| Compound | Symmetry | Method | Average Bader volume of Mg [Å3] | Average Bader volume of Pd [Å3] | Average Bader volume of Zn [Å3] |
|---|---|---|---|---|---|
| tetragonal ZnPd₁₄Mg | P4/mmm | DFT-r2SCAN | 5.2 | 15.8 | 11.1 |